Computed values

## O vacancy near the interface of monoclinic-phase HfO2(001) on an amorphous SiO2 layer, m-HfO2, 0.7 Å from interface 1, 2×Hf coordination
TASK results
remark: one site in one model; the same calculation in HSE06 missed its lab check
transition level above valence band of monoclinic HfO2 (+2/+1): 3.54 eV
transition level above valence band of monoclinic HfO2 (+1/0): 4.19 eV